{"compound": "amorphous In-Ga-Zn-O (In:Ga:Zn = 3:1:2)", "system": "O atom (bonded to 4 In; 3.21 Å from the defect) at interstitial H (charge +1; as a hydroxyl; nearest metals Ga at 2.4 Å, In at 2.6 Å, In at 2.6 Å, Zn at 2.7 Å and In at 2.8 Å)", "method": "DFT-r2SCAN", "remark": "such values missed their lab check; a learned potential made the glass", "quadrupole coupling C_Q of ¹⁷O [MHz]": 1.61, "field-gradient asymmetry η": 0.89}
{"compound": "gaseous MoCl2(PMe3)2", "system": "name: dichlorobis(trimethylphosphine)molybdenum", "method": "B2GP-PLYP-D3(BJ)//ωB97X-D3(BJ)", "remark": "not checked against measurements; a ground state's spin is unsure", "vertical ionization energy [eV]": 6.62, "adiabatic ionization energy [eV]": 5.83, "vertical electron affinity [eV]": 0.44, "adiabatic electron affinity [eV]": 0.94, "anion vertical detachment energy [eV]": 1.25}
{"compound": "AlMe3 adsorbed on bare tetragonal SrTiO3(001), SrO-ended", "system": "coverage 0.83 per nm², intact", "method": "r2SCAN+rVV10", "remark": "the real surface's reconstruction is left out", "deformation energy of the surface [eV]": 0.34, "deformation energy of the adsorbate [eV]": 0.79, "interaction energy of the deformed adsorbate and surface [eV]": -4.33, "nonlocal dispersion term of the adsorption energy [eV]": -0.37}
{"compound": "Sn at the coincidence-lattice interface between Cu(111) and Si-terminated 3C-SiC(111)", "system": "one solute atom per 0.72 nm², matched at 13:9 surface cells, rotated by 13.9°, SiC strained by -1.4% and -1.4%", "method": "RPBE", "remark": "not checked against measurements; an idealized interface, with no sites tried inside the SiC", "segregation energy from a substitutional site in bulk Cu (negative if bound) (most stable site) [eV]": -0.32}
{"compound": "the reaction Ti(NH2)I* + H* → Ti(NH2)* + HI* on N/Ti-terminated TiN(100)", "method": "rev-vdW-DF2", "remark": "this method puts whole depositions too far uphill", "reaction energy (each species adsorbed separately) [eV]": 2.66}
{"compound": "free-standing (-101) slab of monoclinic (P21/c) ZrO2 with 8 cation layers", "system": "with 1 × (O added as a peroxide) on each face per 35 Å² cell", "method": "r2SCAN+rVV10", "remark": "not checked against measurements", "spacing between cation layers 7 and 8 (counted from the face with the higher vacuum level) [Å]": 1.819}
{"compound": "thermal ALD of RuAl on Al-terminated RuAl(100) from Ru(tmm)(CO)3, then AlH(CH3)2", "system": "doses: 10 Pa for 2 s then 100 Pa for 10 s, with 5 s purges, tmm: trimethylenemethane", "method": "a mean-field microkinetic model on rev-vdW-DF2 (worse than guessing on published processes)", "remark": "this model missed its lab check; growth from the precursor alone may be false; the model has no sink for the precursor's carbon, so any that stays limits growth; the cycles deposit an excess of the co-reactant's metal, with solid Al2O3 favoured; the co-reactant alone keeps depositing its own metal", "net Al growth per cycle (300 °C) [atoms/nm²]": 24, "net Ru growth per cycle (300 °C) [atoms/nm²]": 0.12}
{"compound": "anatase TiO2 with 1 Al for Ti and 1 Cl for O in 16 formula units", "system": "lowest arrangement found, stress-free, space group P1", "method": "r2SCAN+rVV10", "remark": "not checked against measurements", "mean bond length of Ti [Å]": 1.945, "shortest bond of Ti [Å]": 1.767, "effective coordination number of Ti": 5.8, "largest displacement of Ti from its ideal site [Å]": 0.30, "mean bond length of Al [Å]": 1.884, "shortest bond of Al [Å]": 1.745}
{"compound": "amorphous In-Ga oxide (In:Ga = 1:1)", "system": "O atom (bonded to 2 In and 1 Ga at 1.83 to 2.20 Å), defect-free, quenched sample 2", "method": "DFT-r2SCAN", "remark": "such values missed their lab check; a learned potential made the glass", "quadrupole coupling C_Q of ¹⁷O [MHz]": 4.73, "field-gradient asymmetry η": 0.17}
{"compound": "HfO2 on In-terminated InP(001)", "system": "mean line of the regular O atoms inside the amorphous HfO2 in a stack", "method": "r2SCAN ΔSCF on HSE06 geometries", "remark": "one small model of the interface", "core-level O 1s binding energy (from the valence band maximum of InP, calibrated to one measured line) [eV]": 529.33}
{"compound": "bare amorphous InGaZnO4 substrate", "system": "N atom (bonded to 2 C and In, and to Zn of the surface) of intact adsorbed In(NMe2)3, coverage 0.86 per nm²", "method": "r2SCAN ΔSCF on r2SCAN+rVV10 geometries", "remark": "its lab check passed, but had no case like this; one small patch, and a learned potential made the glass", "core-level N 1s binding energy (from the vacuum level of the adsorbate-free surface, calibrated to one measured line) [eV]": 404.39}
{"compound": "CoSi2", "space_group": "#225", "system": "isolated 1.84 nm thick (111) slab, 18 atomic layers, both faces Si-terminated and cut 0.77 Å above the next Co layer, with 8.2 O atoms/nm² adsorbed in an ordered layer on the top face, 300 K, current along [10-1]", "method": "RPBE on rescaled r2SCAN geometries", "remark": "not checked against measurements", "ballistic conductance per width (Fermi level shifted by -0.2 eV) [G₀/nm]": 17.8, "ballistic conductance per width (Fermi level shifted by -0.1 eV) [G₀/nm]": 16.7, "ballistic conductance per width (Fermi level shifted by +0.1 eV) [G₀/nm]": 16.2, "ballistic conductance per width (Fermi level shifted by +0.2 eV) [G₀/nm]": 14.8}
{"compound": "formation of solid molybdenum from Mo(PF3)6(g) and 2 O3(g) with release of 6 POF3(g)", "method": "RPBE//rev-vdW-DF2", "remark": "this method missed its lab check, putting depositions too far uphill", "electronic reaction energy [eV]": -16.55, "reaction free energy with each gas at 1 bar (200 °C) [eV]": -18.56, "reaction free energy with each gas at 1 bar (300 °C) [eV]": -18.97, "reaction free energy with each gas at 1 bar (400 °C) [eV]": -19.36}
{"compound": "Cu(111) with 4.6 Br/nm² on the terrace", "system": "etch step *CuBr + *Br → CuBr2(g) (the Cu is an adatom, and takes Br from the terrace), 0.88 nm² cell", "method": "RPBE//r2SCAN+rVV10", "remark": "not checked against measurements; the open-shell product is less sure; the saddle may be that of another motion", "overall barrier (largest rise from any state to a later one, desorption included) [eV]": 1.46}
{"compound": "hydroxylated (0001) surface of α-Al2O3 with a bridging OH density of 15.3 nm⁻²", "system": "Cl atom (in Cl2Ti; bonded to Ti; one of 2 alike) of the adsorbed product of the step O-H* + O-TiCl3* → (O)2TiCl2* + HCl (earlier: TiCl4 binds at O-H and loses Cl as HCl), coverage 0.73 per nm²", "method": "PBEsol ΔSCF on r2SCAN+rVV10 geometries", "remark": "its lab check passed, but had no case like this; the product may have lower forms", "core-level Cl 2p3/2 binding energy (from the vacuum level of the adsorbate-free surface, calibrated to one measured line) [eV]": 202.35}
{"compound": "EtCOOH adsorbed on Ir(111), with a quarter layer of O in fcc hollows (2×2)", "system": "coverage 0.98 per nm², intact", "method": "r2SCAN+rVV10", "remark": "not checked against measurements; at best metastable, as a reacted form is lower in r2SCAN+rVV10", "adsorption energy (negative if bound) [eV]": -1.32}